Simulation summary

ordered ZnSe0.25S0.75 (P-43m, No. 215), neutral selenium vacancy defect, 32-site supercell by PBEsol -> theoretical largest gap near E_F 2.105 eV, theoretical energy separation between the highest filled and lowest empty states 2.105 eV
iridarsenite (iridium diarsenide) by r2SCAN -> formation enthalpy -0.57 eV/atom
CaZn2Sb2 (P-3m1, No. 164), tin dopant on an antimony site, 1 of 12 replaced by PBEsol -> density of electronic states g(E) within roughly 0.4 eV on either side of the Fermi level 0.116 states/eV per atom
Mg3Au (0001) surface (P63/mmc, No. 194), 8.5 Å slab by PBE -> average distance from each atom to its closest neighbor 2.785 angstrom, geometric slab thickness excluding atomic radii 6.948 angstrom, shortest interatomic distance 2.722 angstrom
chalcopyrite ZnGeAs2 (I-42d), Cd substituting for Zn, 1 in 8 by PBE+D3 (remark: doubtful: it includes the strain energy of another functional's geometry) -> ΔE_sub 0.39 eV
Cd2HgS3 (I-4m2, No. 119), neutral mercury self-interstitial, referenced to the elemental phases, 30 atoms per supercell, biaxial ε_∥ = +1% in (001) by optB86b-vdW (remark: doubtful: it includes the strain energy of another functional's geometry) -> formation energy E_f 2.26 eV
SnSi5 (P3m1, No. 156), neutral tin vacancy defect, 24-site supercell by LDA -> largest on-site spin moment 0.000 μB
LiAgReI6 (R3, No. 146), ultrathin sheet, 1-layer-thick film by optB88-vdW -> largest on-site spin moment 2.284 μB
Mg2VBr6 (P-31m, No. 162) by PBE (remark: doubtful: it includes the strain energy of another functional's geometry) -> formation enthalpy -1.28 eV/atom
BaCaGa4P4 (P-3m1), (11-20) surface, 5.9 Å film by r2SCAN -> density of electronic states g(E) within roughly 0.2 eV on either side of the Fermi level 0.351 states/eV per atom
Ti2MoWS8 (Pm) by PET-OMat-S (machine-learned potential) (remark: doubtful: it includes the strain energy of another functional's geometry) -> ΔE_mix vs. R3m TiMoS4 and R3m TiWS4 -0.155 meV atom⁻¹
ordered KCl0.5Br0.5 (10-10) surface (R-3m, No. 166), 6.4 Å slab by HSE06@PBE -> E_vac − E_CBM 1.40 eV
AuInSn, (110) thin film, t ≈ 9 Å, outermost In atoms replaced with Al by PBE -> average distance from each atom to its closest neighbor 2.770 angstrom, geometric thickness (center to center of the outermost atoms) 7.828 angstrom, nearest-neighbour distance from a substitution site to the rest of the slab 2.663 angstrom
KLaTi2O6 (P4/mmm), neutral K vacancy, 40-atom cell, from the pure elements by LDA -> formation energy E_f 4.63 eV
Zr2TiS3Se3 (R3, No. 146) by PET-OMAD-S+D3(BJ) (machine-learned potential) -> lowest Γ-point phonon frequency excluding acoustic modes (imaginary reported as negative) 76.15 1/cm
PtPdSi2 (Pmn21, No. 31) by PBEsol -> V/N 14.8 Å³ per atom
TaW2C3 (11-20) surface (P-6m2, No. 187), 8.8 Å slab by PBE -> work function φ 4.00 eV
In (Fm-3m), Ga substituting for In, 1 in 27 by r2SCAN -> ΔE_sub 0.28 eV
Li2S (Immm), neutral Li vacancy, under +3.6% of biaxial strain in the (110) plane, 24-atom cell, Li-rich by r2SCAN+rVV10 (remark: doubtful: it includes the strain energy of another functional's geometry) -> formation energy E_f 3.78 eV
Al2ClF5 (I4/mmm, No. 139) by SevenNet-l3i5 (machine-learned potential) -> formation enthalpy -3.12 eV/atom
La5YO9 (P3m1, No. 156), zirconium dopant on a lanthanum site (site 4 of 5), 1 of 15 replaced by vdW-DF (remark: doubtful: the moment doesn't fit the electron count, so bands are partly filled on this k-mesh) -> theoretical largest gap near E_F 3.523 eV, theoretical energy separation between the highest filled and lowest empty states 0.000 eV
monoclinic tungsten trioxide (P21/c, No. 14), neutral oxygen vacancy defect (site 1 of 6), 32-site supercell by PBE -> maximum change in position of a host atom 0.381 angstrom
TiNbRu2 (P4/mmm), (110) surface, 6.5 Å film by PBEsol -> theoretical VBM–CBM gap 0.00 eV
bismuth selenide, ultrathin sheet, at an in-plane biaxial strain of +1% by PBE -> E_vac − E_VBM 6.04 eV